Simulation summary

Q: What does r2SCAN+D3(BJ)-ATM give for YTeF (C2/m) (remark: doubtful)?
A: The mean electronic relative permittivity is 6.628 and the long-wavelength refractive index (mean over directions) is 2.574.

Task: estimate the PBEsol result for Rb2PdH2 (I4/mmm) (remark: doubtful).
Answer: mean electronic relative permittivity 5.468 and long-wavelength refractive index (mean over directions) 2.338